Calculated properties

crystal	case	theory	remark	most negative segregation energy among the sites, from the most stable site in bulk Cu (negative = attractive) [eV]
F at the Σ11 (332)[1-10] STGB in fcc Cu	0.83 solute atoms/nm²	PBEsol	the same calculation in r2SCAN missed its lab check	-0.77